First-principles data

orthorhombic AgCu2Ca6 (Immm, #71); r²SCAN; states at the Fermi level 0.78 per eV per atom
Ta12O29(PO4) (C2); r²SCAN; states at the Fermi level 0.18 per eV per atom
orthorhombic Zn2Cu2Ti (Immm, #71); r²SCAN; states at the Fermi level 0.46 per eV per atom
rhombohedral AuTa2C (R-3m, #166); r²SCAN; states at the Fermi level 0.48 per eV per atom
MgVGe (P4/nmm); r²SCAN; states at the Fermi level 0.10 per eV per atom
Tm2Co2Al (Immm); r²SCAN; states at the Fermi level 0.72 per eV per atom
rhombohedral UCaP2 (R-3m, #166); r²SCAN; states at the Fermi level 0.56 per eV per atom
monoclinic IrLaCa2O6 (P2_1/c, #14); r²SCAN; states at the Fermi level 0.062 per eV per atom
orthorhombic RhY3B7 (Cmcm, #63); r²SCAN; states at the Fermi level 0.22 per eV per atom
monoclinic In20Ni11Ho4 (C2/m, #12); r²SCAN; states at the Fermi level 0.38 per eV per atom
Zr2TiRu3 (P4/mmm); r²SCAN; states at the Fermi level 0.24 per eV per atom
Y5PtSb2 (Pnma); r2SCAN+rVV10; states at the Fermi level 0.46 per eV per atom
YSc3Ni8 (P3m1); r²SCAN; states at the Fermi level 0.69 per eV per atom
orthorhombic Pd4RhLa (Cmmm, #65); r²SCAN; states at the Fermi level 0.79 per eV per atom
orthorhombic Au3AgLa4 (Pmm2, #25); r²SCAN; states at the Fermi level 0.64 per eV per atom
tetragonal Pt9Zr2Y (P4/mmm, #123); r²SCAN; states at the Fermi level 0.29 per eV per atom
Sc4PtGa12 (Im-3m); r²SCAN; states at the Fermi level 0.19 per eV per atom
hexagonal AlTaNi2 (P6_3/mmc, #194); r²SCAN; states at the Fermi level 0.48 per eV per atom
orthorhombic In2CuIr (Amm2, #38); r²SCAN; states at the Fermi level 0.44 per eV per atom
orthorhombic InAg5La12 (Immm, #71); r²SCAN; states at the Fermi level 1.25 per eV per atom
Ca2Mg3Cd (P63/mmc); r²SCAN; states at the Fermi level 0.53 per eV per atom
orthorhombic In2Zn9Sr3 (Immm, #71); r²SCAN; states at the Fermi level 0.45 per eV per atom
tetragonal Zn12Pd3Ni (P4/mmm, #123); r²SCAN; states at the Fermi level 0.29 per eV per atom
rhombohedral Zn3RhSc2 (R-3m, #166); r²SCAN; states at the Fermi level 0.70 per eV per atom